First-principles data

Pt12AgZn3 [P4/mmm], neutral Ag-on-Pt antisite (site 3 of 5), supercell size: 32 atoms; N12; electronic density of states near the Fermi level (within about 0.4 eV) 0.777 states/eV per atom
Cr4AlGeC2 [P-6m2], (11-20) surface, 5.7 Å film; HSE06 (remark: doubtful); work function φ 4.09 eV
BaPd4SnP2 [P4/mmm], neutral P-on-Sn antisite, supercell size: 32 atoms; TASK; electronic density of states near the Fermi level (within about 0.4 eV) 0.511 states/eV per atom
ordered Sn0.25Si0.75 [P3m1], neutral vacancy on the Si sublattice (site 6 of 6), supercell size: 32 atoms; PBEsol; electronic density of states near the Fermi level (within about 0.4 eV) 0.211 states/eV per atom
Ti2PtPdGa2 [P-6m2]; PET-MAD-S 1.6 (machine-learned potential); VRH shear modulus G 53.32 GPa; VRH Young's modulus 142.9 GPa; second-order elastic constant C11 269.8 GPa; second-order elastic constant C12 132.0 GPa; second-order elastic constant C13 95.75 GPa; second-order elastic constant C33 187.9 GPa
MgYPdAu(1 1 0) surface [F-43m], 9.6 Å slab; rMS-RPBEl; electronic density of states near the Fermi level (within about 0.2 eV) 0.620 states/eV per atom
Sr2In [P31m]; r²SCAN; electronic density of states near the Fermi level (within about 0.4 eV) 0.832 states/eV per atom
Sc2Ni2Si [Immm], (100) surface, 7.8 Å film; HSE06; theoretical energy gap 0.00 eV
Ba4InO(0 0 1) surface [I41/a], 13.5 Å slab; HSE06 (remark: doubtful: it includes the strain energy of another functional's geometry); surface formation energy 0.33 J m⁻²
MgSeO4(1 0 0) surface [I-4], 13.5 Å slab; N12-SX; theoretical minimum direct band gap 5.453 eV
Ba2IrBiN [P4/mmm]; PBEsol; electronic density of states near the Fermi level (within about 0.4 eV) 0.420 states/eV per atom
TiNi2Si3(1 0 1) surface [I4/mmm], 3.7 Å slab; r2SCAN+rVV10; work function φ 4.65 eV
Sr2OTe(1 1 0) surface [Cmcm], 16.2 Å slab; MACE-MPA-0 (machine-learned potential); surface formation energy 0.53 J m⁻²
Ba3NbFe2O9 [P-3m1], neutral Fe vacancy, 30-atom cell; PBEsol+DMFT; largest long-lived d-shell local moment in the paramagnetic state 3.476 Bohr magnetons; highest instantaneous on-site magnetic moment of the d electrons 3.675 Bohr magnetons
YWO4(0 1 0) surface [Cmmm], 3.4 Å slab; r²SCAN; surface formation energy 1.11 J m⁻²
TaIr2Cu(1 0 0) surface [I4/mmm], 5.9 Å slab; PBEsol; electronic density of states near the Fermi level (within about 0.2 eV) 0.779 states/eV per atom